First-principles data

| formula | symmetry | system | method | remark | heat of solution of bulk titanium at the Ni-rich limit [eV] | heat of solution of bulk titanium at the Si-rich limit [eV] |
|---|---|---|---|---|---|---|
| Ni₃Si (nickel silicide) | Pm3̄m | Ti on the Ni site, rich limits from the elemental reference phases or the onset of spontaneous vacancy formation, neglecting secondary compound phases | optB86b-vdW on r2SCAN geometries | not checked against measurements | -0.15 | -0.75 |